r2SCAN, against HSE06's band edges run on 10H-silicon carbide (P3m1), Zn(i) center finished: donor ionization energy = 0.14 eV, deepest defect level measured from the nearest band edge = 0.38 eV